Calculated properties

fcc Rh(111) with one adsorbed H atom per cell, 100 Å² surface cell by r2SCAN => mean Rh-H bond length between added atoms and the substrate 1.84 Å